polar orthorhombic (Pca21) Hf0.5Zr0.5O2 with Be on 3.12% of the cation sites and compensating vacancies on 1.56% of the O sites, clamped to the polar phase's (001) plane at +2% biaxial strain, in its own lowest orientation, one quasi-random Zr16Hf15BeO63 cell | r²SCAN+rVV10 | effective coordination of Be atoms 3.0 | average bond length of Be 1.564 angstrom | effective coordination of Hf atoms 6.6 | average bond length of Hf 2.133 angstrom | effective coordination of Zr atoms 6.5 | average bond length of Zr 2.149 angstrom